DFT results

PuRhPdAu (No. 47)
functional: r2SCAN
average volume per atom: 17.9 Å³/atom